- Y3LuO6 in P3m1: hybrid DFT (HSE06) calculated min. direct gap 5.926 eV
- ordered Sc0.5Al0.5N in I41/amd, biaxially strained by -4.5% in the (110) plane, cell otherwise fixed: mBEEF calculated min. direct gap 1.193 eV
- GaAlN2 in P4/nmm, at 5 GPa: SCAN0 calculated min. direct gap 4.950 eV
- Cs2AgAs in Cmcm, +1.5% biaxial strain in the (001) plane: HISS+SOC calculated min. direct gap 1.817 eV